DFT results

Cs4Sn3PbSb4 (P3m1) | PET-MAD-S 1.6 (machine-learned potential) | bulk modulus 20 GPa
SrCa2N2 (P-3m1, No. 164) | PBEsol | bulk modulus 69 GPa
LaRuNAs (P4/nmm, No. 129) | PBEsol | bulk modulus 155 GPa
BeZnTe2 (Pmn2_1, No. 31) | vdW-DF2 | bulk modulus 42 GPa
NiSb2 (Fm-3m, No. 225) | HSEsol | bulk modulus 104 GPa
Ca2AuZn6 (P-3m1, No. 164) | SevenNet-l3i5 (machine-learned potential) | bulk modulus 58 GPa
AuScO2 (R-3m, No. 166) | r2SCAN | bulk modulus 150 GPa
CaMg4Ge3 (P4/mmm, No. 123) | PET-OMAD-S (machine-learned potential) | bulk modulus 49 GPa
Rb2NaP (P6_3/mmc, No. 194) | PET-OMAD-S (machine-learned potential) | bulk modulus 15 GPa
MgSc3C (Pm-3m, No. 221) | PET-OMAD-S (machine-learned potential) | bulk modulus 85 GPa
In3AlGaSb5 (Cm, No. 8) | PET-MAD-S 1.6+D3(BJ) (machine-learned potential) | bulk modulus 46 GPa
TiPt2Ag (I4/mmm, No. 139) | PBEsol | bulk modulus 220 GPa
VPd2Cu (P4/mmm, No. 123) | LDA | bulk modulus 218 GPa
BeZn2SeTe2 (P6_3mc, No. 186) | PBEsol | bulk modulus 57 GPa
GaAl3P3N (Pmm2, No. 25) | PBEsol | bulk modulus 102 GPa
Sc2TeS (P63/mmc) | HSE06 | bulk modulus 89 GPa